DFT results

Calculations on CdIrF6 (R-3, No. 148) with PBEsol yield an average volume per atom of 14 Å³/atom.
Calculations on Cs2Cd2SnTe4 (C2/m) (-1% uniaxial strain along [100]) with LDA yield an elastic strain energy of 0.461 meV/atom and a uniaxial stress (tension positive) of -0.443 GPa.
Calculations on LaSeCl (F-43m, No. 216) with r2SCAN (remark: doubtful) yield a hole effective mass m_h* harmonically averaged over directions of 0.892 m_0.
With HSE06, we obtain for NiAs-type scandium monotelluride (+3% uniaxial strain along [11-20], other dimensions held) a DOS within ~0.2 eV of E_F of 0.529 states/eV per atom.
Calculations on K3Hf2ZrTe6 (Cm, No. 8) with HSE06 yield a formation energy of -1.0 eV atom⁻¹.
Calculations on Sr2HFCl2 (P-4m2, No. 115) with optPBE-vdW yield a formation energy of -2.6 eV atom⁻¹.
Calculations on SrMg2F6 (P-31m, No. 162) with PET-MAD-S 1.6+D3(BJ) (machine-learned potential) yield a bulk elastic modulus of 78 GPa.
Calculations on PbBe2ZnSe4 (Pm, No. 6) with SCAN yield a calculated E_g of 0.6 eV.